When Ca1 Na1 P1 S4 (space group #11) is calculated with DFT (r2SCAN), the mean electron effective mass is 0.91 electron masses.

We ran DFT (r2SCAN) on Au6Ge2Sb (space group C2/m) and found that its electrons per atom (filled shells, Sb 5s) is 1.8, its band centre from the Fermi level (filled shells, Sb 5s) is -9.41 eV, its electrons per atom (filled shells, Sb 5p) is 3.3 and its band centre from the Fermi level (filled shells, Sb 5p) is -3.95 eV.